Calculated properties

Q: What does r2SCAN give for ErSnGe [Cmcm]?
A: The reflectivity at 450 nm is 49 %, the reflectivity at 550 nm is 50 %, the reflectivity at 633 nm is 56 % and the reflectivity at 650 nm is 56 %.

Q: What does r2SCAN give for PdPtZn3Sn2 [P63/mmc]?
A: The width of the hyperbolic region is 0.00 eV and the average interband dielectric loss factor ε″ over the 800–2500 nm band is 30.